According to r2SCAN, the 12 O atoms (those within 4 Å of the defect) at interstitial H (charge -1; as H on metal; nearest metals Zn at 1.6 Å, Ga at 1.8 Å, Ga at 2.7 Å, In at 3.1 Å and Ga at 3.3 Å) in amorphous InGaZnO₄ (a-InGaZnO₄) (remark: not checked against measurements; a learned potential made the glass; usually not the lowest form at this charge; without the cell's charged background, about 0.2 eV higher per unit of positive charge) has an initial-state ⟨E_B(defect) − E_B(no defect)⟩ for the O 1s level of the same atoms of -0.22 eV.